Calculated properties

Within r2SCAN+D3(BJ), MgTe (R-3m) (-3% uniaxial strain along [11-20]) is found to have a c-axis lattice parameter of 21.38 angstrom, a ρ of 3.889 g/cm^3, a mean NN distance of 2.765 angstrom, a minimum first-shell distance around Mg of 2.765 angstrom, a d_max from Mg to its first coordination shell of 2.884 angstrom and an average lateral strain of 0.972 %. In the lab, unstrained MgTe (wurtzite, P63mc) shows a density of 3.85 g/cm³.

PdTeSe4 (No. 10) was studied in HSE, where its atomic volume equals 23.6 A^3/atom.

Within HSE, InAl3P4 (No. 115) (at 1 GPa) is found to have a calculated band gap of 2.22 eV.

SrYO4 (No. 8) was studied in r²SCAN, where its atomic volume equals 14.7 A^3/atom.

Within r²SCAN, Au2InAlSe4 (No. 82) is found to have a calculated band gap of 0.00 eV.

Within r²SCAN, GaAlSb2 (No. 12) is found to have a ΔHf of -0.13 eV per atom.

LuTiGe (P4/nmm) was studied in GGA-PBEsol, where its ΔHf equals -0.74 eV per atom.

CaO2 (C2/c) was studied in SOGGA11, where its ε∞ (isotropic average) equals 3.232 and its n∞ (orientational average) equals 1.798. Experiment gives CaO2 (tetragonal, I4/mmm) a refractive index of 1.895 (at 589 nm).

Hg2Cd2Se3Te (No. 115) was studied in Stillinger-Weber (force field), where its compression modulus equals 49 GPa.

Within GGA-PBEsol, Ta2SiC (No. 194) is found to have an atomic volume of 13.5 A^3/atom.

Y2ZnFe3 (No. 166) was studied in GGA-PBEsol, where its compression modulus equals 107 GPa.

Within MACE-MPA-0 (machine-learned potential), Sr2IrZnC (P4/mmm) is found to have a compression modulus of 55 GPa.

Rb2Na2STe (P4mm) was studied in r²SCAN, where its calculated minimum vertical band gap equals 2.526 eV.

Within vdW-DF2, dipalladium silicide (No. 139) is found to have a DOS near EF (about ±0.2 eV) of 0.454 states/eV per atom, an avg. Fermi velocity vF of 6.460 10⁵ m/s, a polycrystalline shear modulus in the Voigt-Reuss-Hill approximation of 25.39 GPa, a polycrystalline Young's modulus (Hill) of 70.71 GPa, an isotropic Poisson ratio (VRH) of 0.392 and a longitudinal sound velocity vl (polycrystalline) of 4.125 km s⁻¹.

Cd2CoSn (P63/mmc) was studied in MACE-MPA-0 (machine-learned potential), where its frequency of the lowest Γ-point optical mode (negative values denote imaginary frequencies) equals 63.38 cm⁻¹.

CrMn2Ni (No. 225) was studied in r²SCAN (remark: doubtful), where its frequency of the lowest Γ-point optical mode (negative values denote imaginary frequencies) equals 148.9 cm⁻¹.